Calculated properties

ScIr2Pb (space group Fm-3m) | SevenNet-l3i5 (machine-learned potential) (remark: without LO-TO splitting) | top zone-centre optical mode 167 cm^-1
phi-AgIn2 (space group No. 140), -1.5% biaxial strain in the (110) plane | HISS (remark: without LO-TO splitting) | top zone-centre optical mode 195 cm^-1